Simulation summary

- ZnInGaO4 in R3m, Er on In's site, ordered model, neutral, 1e20 defects/cm³: r2SCAN + T-matrix and Boltzmann transport (remark: this method missed its lab check; the real, disordered material conducts heat much less well) avg. phonon-defect relaxation rate 1/τ_def (f = 0.5 THz) 0.0046 ns⁻¹, avg. phonon-defect relaxation rate 1/τ_def (f = 1 THz) 0.080 ns⁻¹, avg. phonon-defect relaxation rate 1/τ_def (f = 1.5 THz) 0.86 ns⁻¹, avg. phonon-defect relaxation rate 1/τ_def (f = 2 THz) 38 ns⁻¹, avg. phonon-defect relaxation rate 1/τ_def (f = 3 THz) 22 ns⁻¹, avg. phonon-defect relaxation rate 1/τ_def (f = 4 THz) 37 ns⁻¹
- amorphous SiO2 with 4.1 OH/nm², reaction O-H* + MoCl5 → O-MoCl4* + HCl at a full inhibitor layer of 1,3-dimethylimidazol-2-ylidene (bound by IMe + H* → C5H9N2*; 0.7 per nm²), at a gas pressure of 10 Pa, in a 1.45 nm² simulation cell: transition-state theory on rev-vdW-DF2//r2SCAN+rVV10 (remark: not checked against measurements; one patch of a glass that a learned potential made; the slab has a lower form; with estimated vibrations) activation energy for reaction out of the adsorbed state from the Arrhenius equation at 400 °C 1.77 eV, decadic logarithm of the rate coefficient in s⁻¹ for reaction out of the adsorbed state at 400 °C 0.0, common logarithm of the rate coefficient for the reverse process (per second) at 400 °C 10.0, log10 of the reactive uptake coefficient at 400 °C -3.7